When interstitial B at the (103)[010] symmetric tilt grain boundary in C11b MoSi2 (one solute atom per 0.99 nm²) is calculated with DFT-r2SCAN (remark: not checked against measurements), the interstitial segregation energy from bulk MoSi₂ at the lowest-energy segregation site (negative if exothermic) is -0.52 eV.